Computed values

the Ba₃FeSb₂O₆(10-10) surface (space group P-3m1) (15.0 Å film) was studied in DFT-PBEsol (remark: not the ground state), where its work function φ equals 3.06 eV. Within r2SCAN+rVV10, the HfNi₂Te₃(110) surface (space group C2/m) (11.2 Å film) is found to have a work function φ of 4.78 eV. Within DFT (r2SCAN), the CaAuBi₂(101) surface (space group P4/nmm) (12.6 Å film) is found to have a work function φ of 4.10 eV. Within SCAN+rVV10, the AgCuZn₂(100) surface (space group I-4m2) (3.7 Å film) is found to have a work function φ of 4.34 eV. The (110) surface of Pt3Ni (space group Pmmm) (6.6 Å film) was studied in DFT (r2SCAN), where its work function φ equals 5.39 eV. A (0001) film of Ru4Co (about 11 Å thick ({111} on the underlying cubic axes)) was studied in DFT (r2SCAN), where its work function φ equals 4.90 eV. Within DFT-PBEsol, the V₂AuS₄(100) surface (space group Imm2) (6.3 Å film) is found to have a work function φ of 4.83 eV. Within hybrid DFT (HSE06), the AgSO₄(100) surface (space group I-4) (8.8 Å film) is found to have a work function φ of 7.92 eV. Within BEEF-vdW, the BaRh₂In(11-20) surface (space group R-3m) (11.5 Å film) is found to have a work function φ of 3.50 eV. The (100) surface of ScRhSi3 (space group Cmmm) (7.8 Å film) was studied in r2SCAN+rVV10, where its work function φ equals 4.68 eV. A film, in (11-20) orientation, of Pt₂NiAg (about 8 Å thick) was studied in DFT-PBEsol, where its work function φ equals 4.91 eV. the ordered Mg₀.₅Zn₂.₅Hf₂(110) surface (space group P4/mmm) (6.9 Å film) was studied in DFT-PBEsol, where its work function φ equals 4.19 eV. the Pd₂Ag₇(10-10) surface (space group P-31m) (8.5 Å film) was studied in DFT-PBEsol, where its work function φ equals 4.33 eV. the CaScZnGa(110) surface (space group F-43m) (7.3 Å film) was studied in DFT (LDA), where its work function φ equals 3.07 eV. A (010) film of ReFeP (about 8 Å thick, with Ru for the outermost Fe) was studied in DFT-PBEsol, where its work function φ equals 5.04 eV. the Mn₂Fe₅Co(11-20) surface (space group P-6m2) (3.7 Å film) was studied in DFT (r2SCAN) (remark: doubtful), where its work function φ equals 3.77 eV. A neutral ruthenium-site vacancy (VRu) in a sheet of RuS (36-atom cell) was studied in WC (remark: doubtful), where its work function φ equals 4.69 eV. Within DFT-PBEsol, the In₈Al(100) surface (space group I4/mmm) (15.2 Å film) is found to have a work function φ of 4.01 eV. The (110) surface of TiTaNbRh (space group P4mm) (6.7 Å film) was studied in DFT-PBEsol, where its work function φ equals 4.38 eV. the W₂Cr(100) surface (space group I4/mmm) (7.6 Å film) was studied in DFT-PBEsol, where its work function φ equals 4.31 eV. The (100) surface of Hf2Zr2CN (space group Cmmm) (7.5 Å film) was studied in GAM, where its work function φ equals 3.38 eV. the CaZn₃Ga(100) surface (space group I4mm) (4.2 Å film) was studied in HISS, where its work function φ equals 3.51 eV. Within DFT-PBEsol, the (100) surface of MgNi5 (space group Cmmm) (10.7 Å film) is found to have a work function φ of 4.54 eV. Within DFT (LDA), a film, in (100) orientation, of Pd₄Au₄Bi (about 9 Å thick (on the ordered crystal's own axes)) is found to have a work function φ of 4.88 eV.